Computed values

crystal  system  theory  remark  result
bond-breaking step that turns adsorbed CH3CHCH into adsorbed CH2CHCH plus hydrogen adatom on Al/Ir-terminated IrAl(110)  -  RPBE//rev-vdW-DF2  -  forward activation barrier from the adsorbed reactant 1.06 eV
elementary step Al(CH3CH(CH2)CH3)2(Me-amd)* → Al(CH3CH(CH2)CH3)(Me-amd)* + CH3CH(CH2)CH3* over RhAl(110) with mixed Al/Rh termination  Me-amd: N,N'-dimethylacetamidinate  rev-vdW-DF2  this method missed its lab check  forward activation barrier from the adsorbed reactant 0.39 eV; transition-state energy relative to the gas-phase reactant -1.63 eV
dissociation of adsorbed Rh(CH2CHCH2)2 into adsorbed Rh(CH2CHCH2)(CH2CHCH) and H on Rh(111)  -  RPBE//rev-vdW-DF2  -  forward activation barrier from the adsorbed reactant 0.49 eV
dissociation of adsorbed MoO(C6H6) into adsorbed Mo(C6H6) and O on Mo(321)  -  optB88-vdW//rev-vdW-DF2  the same calculation in rev-vdW-DF2 missed its lab check; only an estimate, as no saddle converged  forward activation barrier from the adsorbed reactant 0.70 eV